With r2SCAN meta-GGA, we obtain for the Pd_Zn (q = 0) defect in rhombohedral Ca2Pd3Zn (R-3m) (periodic cell with 24 atoms) a density of states within about 0.4 eV of the Fermi level of 0.335 states/eV per atom.
Calculations on the Sc_Y (q = 0) defect (site 2 of 4) in monoclinic Y4ScSe7 (Cm) (periodic cell with 36 atoms) with vdW-DF2 yield a density of states within about 0.4 eV of the Fermi level of 0.282 states/eV per atom.
Calculations on orthorhombic CaVCrB6 (Imm2) with r2SCAN meta-GGA yield a density of states within about 0.4 eV of the Fermi level of 0.363 states/eV per atom, a shear modulus (Hill average) of 172.6 GPa, a Young's modulus (Hill average) of 408.0 GPa, an energy of mixing from CaCr2B6 and CaV2B6 in the Immm structure of 3.060 meV/atom, a Poisson's ratio (Hill average) of 0.182 and a longitudinal speed of sound in a polycrystal of 10.42 km/s.
With DFT (PBEsol), we obtain for In5SnSe6 (P-1) (close pair) a density of states within about 0.4 eV of the Fermi level of 0.114 states/eV per atom.
Calculations on the Nb_i (q = 0) defect in hexagonal LaNbSi3 (P6_3/mmc) (periodic cell with 30 atoms) with DFT (PBEsol) yield a density of states within about 0.4 eV of the Fermi level of 0.424 states/eV per atom.
With r2SCAN+SOC, we obtain for the Al_In defect in hexagonal Ti4AuInC2 (P-6m2) (1 of 4 replaced) a density of states within about 0.4 eV of the Fermi level of 0.550 states/eV per atom.
Calculations on Bi substituting for Ge in Ni5GeSi (P4/mmm) (1 in 4) with mBEEF yield a density of states within about 0.4 eV of the Fermi level of 0.391 states/eV per atom.
With DFT (PBEsol), we obtain for the V_Rh (q = 0) defect in trigonal CaRh2O6 (P-31m) (periodic cell with 27 atoms) (remark: doubtful) a density of states within about 0.4 eV of the Fermi level of 0.663 states/eV per atom, a spin polarisation near the Fermi level of 8.52 %, a net spin moment of the cell of 2.693 μB and a largest spin moment on one atom of 0.607 μB.
With r2SCAN meta-GGA, we obtain for orthorhombic MnCoFe6Ni16 (Cmmm) a density of states within about 0.4 eV of the Fermi level of 0.658 states/eV per atom, a spin polarisation near the Fermi level of -58.00 %, a largest spin moment on one atom of 3.528 μB and an energy of mixing from MnFe3Ni8 and CoFe3Ni8 in the Fmmm structure of 1.899 meV/atom.
With GFN1-xTB (tight binding), we obtain for anti-CdI2-type Ti2O (P-3m1) a density of states within about 0.4 eV of the Fermi level of 2.721 states/eV per atom.
With r2SCAN-L, we obtain for the V_Pt (q = 0) defect (site 1 of 3) in tetragonal Sr2CaPt4Ga3 (P-4m2) (periodic cell with 30 atoms) a density of states within about 0.4 eV of the Fermi level of 0.484 states/eV per atom.
Calculations on a neutral Lu-on-Rh antisite in C15 LuRh2 (Fd-3m) (24-atom cell) with DFT (PBEsol) yield a density of states within about 0.4 eV of the Fermi level of 0.787 states/eV per atom.
With HSE06 hybrid DFT, we obtain for a neutral Si vacancy (next to 6 Ni and 3 Pt) in Pt3Ni5GeSi3 (Pm) (24-atom cell) a density of states within about 0.4 eV of the Fermi level of 0.315 states/eV per atom.
With optB88-vdW, we obtain for triclinic Ag3Zn4Al4 (P-1) a density of states within about 0.4 eV of the Fermi level of 0.303 states/eV per atom.
With HSE06 hybrid DFT, we obtain for C substituting for O (site 1 of 2) in KSrNb2O6 (Cmmm) (1 in 18) a density of states within about 0.4 eV of the Fermi level of 0.123 states/eV per atom.
Calculations on a neutral H interstitial in RhCu7 (Fm-3m) (32-atom cell) with DFT-LDA yield a density of states within about 0.4 eV of the Fermi level of 0.422 states/eV per atom.
Calculations on a neutral Al vacancy (5-fold site) in LaAg2Al2 (P4/nmm) (40-atom cell) with HSE06 hybrid DFT yield a density of states within about 0.4 eV of the Fermi level of 0.497 states/eV per atom.
With TASK, we obtain for a neutral V vacancy in TaVMoRu (P4mm) (32-atom cell) a density of states within about 0.4 eV of the Fermi level of 0.556 states/eV per atom.
With HSE06 hybrid DFT, we obtain for trigonal Hf6NiPd5Ga6 (P3) (long dopant–dopant distance) a density of states within about 0.4 eV of the Fermi level of 0.267 states/eV per atom.
Calculations on cubic Ba2WAlO6 (Fm-3m) with optB88-vdW yield a density of states within about 0.4 eV of the Fermi level of 0.459 states/eV per atom.
With optPBE-vdW, we obtain for tetragonal RuAuZn2 (P4/mmm) a density of states within about 0.4 eV of the Fermi level of 0.418 states/eV per atom.
With DFT-LDA, we obtain for cubic MnAl12 (Im-3) a density of states within about 0.4 eV of the Fermi level of 0.305 states/eV per atom.
With r2SCAN+SOC, we obtain for the V_Pt (q = 0) defect in orthorhombic TaPt2 (Immm) (periodic cell with 27 atoms) a density of states within about 0.4 eV of the Fermi level of 0.525 states/eV per atom.
Calculations on the Zr_Sc defect in monoclinic ScTi2InC (P2/m) (1 of 6 replaced) with r2SCAN+SOC yield a density of states within about 0.4 eV of the Fermi level of 0.663 states/eV per atom.